{"formula": "stannite CdCu2SiTe4", "case": "Cl incorporated on the Te sublattice, 1 in 16", "xc": "DFT-LDA", "remark": "doubtful", "total spin magnetic moment of the cell [Bohr magnetons]": 0.000, "highest spin moment of any atom [Bohr magnetons]": 0.000}
{"formula": "Cs2AgAuCl4F2", "sg": "Fmmm", "xc": "OFR2", "electron effective mass [m_e]": 0.98}
{"formula": "SnPdPt6", "sg": "P4/mmm", "case": "neutral Pt monovacancy (next to 4 Pd and 8 Pt), 32-atom cell", "xc": "OFR2", "electronic density of states near the Fermi level (within about 0.4 eV) [states/eV per atom]": 1.038}
{"formula": "MoTa", "sg": "P4/nmm", "case": "(100)-oriented surface, 6.4 Å film", "xc": "HSE", "calculated bandgap energy [eV]": 0.00}